r2SCAN + dilute-defect thermodynamics with r2SCAN vibrations run on AlCu3 (Pmmn), antisite Al on the Cu sublattice (Al_Cu), mm2 site, 2 equivalent positions per conventional cell, b axis longer than a (remark: not checked against measurements) finished: log10 of the equilibrium concentration per lattice site at 400 °C (stoichiometric crystal) = -3.6, log10 of the equilibrium concentration per lattice site at 400 °C (0.2 at.% excess Al) = -3.2, log10 of the equilibrium concentration per lattice site at 400 °C (0.2 at.% excess Cu) = -4.0
r2SCAN + dilute-defect thermodynamics with r2SCAN vibrations run on Al3Zr4 (P6/mmm), Al-site vacancy (V_Al) (remark: this method missed its lab check on diffusion in compounds; uses lower magnetic states in which it wasn't relaxed) finished: log10 of the equilibrium concentration per lattice site at 400 °C (stoichiometric crystal) = -15.6, log10 of the equilibrium concentration per lattice site at 400 °C (0.2 at.% excess Al) = -20.3, log10 of the equilibrium concentration per lattice site at 400 °C (0.2 at.% excess Zr) = -10.9
r2SCAN + dilute-defect thermodynamics with r2SCAN vibrations run on hafnium disilicide (Cmcm), Si-site vacancy (V_Si), site symmetry m2m, multiplicity 4, lowest of such forms found (remark: this method missed its lab check on diffusion in compounds) finished: log10 of the equilibrium concentration per lattice site at 400 °C (stoichiometric crystal) = -5.2, log10 of the equilibrium concentration per lattice site at 400 °C (0.2 at.% excess Hf) = -2.2, log10 of the equilibrium concentration per lattice site at 400 °C (0.2 at.% excess Si) = -6.7
RPBE + dilute-defect thermodynamics with r2SCAN vibrations run on Al5Mo (R-3c), Mo vacancy (remark: the same calculation in r2SCAN missed its lab check on diffusion in compounds) finished: log10 of the equilibrium concentration per lattice site at 400 °C (stoichiometric crystal) = -7.7, log10 of the equilibrium concentration per lattice site at 400 °C (0.2 at.% excess Al) = -4.8, log10 of the equilibrium concentration per lattice site at 400 °C (0.2 at.% excess Mo) = -17.6
PBEsol + dilute-defect thermodynamics with r2SCAN vibrations run on tungsten (Im-3m), native W interstitial (W_i), W-W dumbbell on the W site, approximately along ⟨1-22⟩ (remark: not checked against measurements) finished: log10 of the equilibrium concentration per lattice site at 400 °C = -71.2
r2SCAN + dilute-defect thermodynamics with r2SCAN vibrations run on nickel monoaluminide (Pm-3m), native Ni interstitial (Ni_i), Ni-Ni dumbbell on the Ni site, approximately along ⟨101⟩ (remark: not checked against measurements) finished: log10 of the equilibrium concentration per lattice site at 400 °C (stoichiometric crystal) = -26.7, log10 of the equilibrium concentration per lattice site at 400 °C (0.2 at.% excess Al) = -29.8, log10 of the equilibrium concentration per lattice site at 400 °C (0.2 at.% excess Ni) = -25.2
PBEsol + dilute-defect thermodynamics with r2SCAN vibrations run on Mo5Si3 (I4/mcm), interstitial Mo, in an open site, not as a dumbbell, lowest such form found (remark: not checked against measurements) finished: log10 of the equilibrium concentration per lattice site at 400 °C (stoichiometric crystal) = -42.1, log10 of the equilibrium concentration per lattice site at 400 °C (0.2 at.% excess Mo) = -39.7, log10 of the equilibrium concentration per lattice site at 400 °C (0.2 at.% excess Si) = -44.5
RPBE + dilute-defect thermodynamics with r2SCAN vibrations run on lanthanum disilicide (I41/amd), Si-site vacancy (V_Si) (remark: the same calculation in r2SCAN missed its lab check on diffusion in compounds) finished: log10 of the equilibrium concentration per lattice site at 400 °C (stoichiometric crystal) = -5.5, log10 of the equilibrium concentration per lattice site at 400 °C (0.2 at.% excess La) = -2.2, log10 of the equilibrium concentration per lattice site at 400 °C (0.2 at.% excess Si) = -7.1
PBEsol + dilute-defect thermodynamics with r2SCAN vibrations run on pentatitanium trisilicide (P63/mcm), antisite Si on the Ti sublattice (Si_Ti), Wyckoff multiplicity 4, site symmetry 3.2 (remark: not checked against measurements) finished: log10 of the equilibrium concentration per lattice site at 400 °C (stoichiometric crystal) = -23.3, log10 of the equilibrium concentration per lattice site at 400 °C (0.2 at.% excess Si) = -10.5, log10 of the equilibrium concentration per lattice site at 400 °C (0.2 at.% excess Ti) = -31.3
PBEsol + dilute-defect thermodynamics with r2SCAN vibrations run on Al6Re (Cmcm), antisite Re on the Al sublattice (Re_Al), 8-fold Wyckoff position with ..m symmetry (remark: not checked against measurements) finished: log10 of the equilibrium concentration per lattice site at 400 °C (stoichiometric crystal) = -19.8, log10 of the equilibrium concentration per lattice site at 400 °C (0.2 at.% excess Al) = -27.8, log10 of the equilibrium concentration per lattice site at 400 °C (0.2 at.% excess Re) = -10.8
RPBE + dilute-defect thermodynamics with r2SCAN vibrations run on Ni2Al3 (P-3m1), interstitial Al, in an open site, not as a dumbbell, lowest such form found (remark: not checked against measurements) finished: log10 of the equilibrium concentration per lattice site at 400 °C (stoichiometric crystal) = -4.6, log10 of the equilibrium concentration per lattice site at 400 °C (0.2 at.% excess Al) = -4.0, log10 of the equilibrium concentration per lattice site at 400 °C (0.2 at.% excess Ni) = -5.5
RPBE + dilute-defect thermodynamics with r2SCAN vibrations run on tantalum disilicide (P6222), Si-site vacancy (V_Si) (remark: the same calculation in r2SCAN missed its lab check on diffusion in compounds) finished: log10 of the equilibrium concentration per lattice site at 400 °C (stoichiometric crystal) = -12.8, log10 of the equilibrium concentration per lattice site at 400 °C (0.2 at.% excess Si) = -18.1, log10 of the equilibrium concentration per lattice site at 400 °C (0.2 at.% excess Ta) = -6.6